Simulation summary

formula, symmetry, theory, atomic volume [A^3/atom]
rhombohedral B2Pt3, R-3c, DFT-PBEsol, 12.1
cubic ordered Hf0.5Zr0.5Mo, Fm-3m, SCAN, 18.1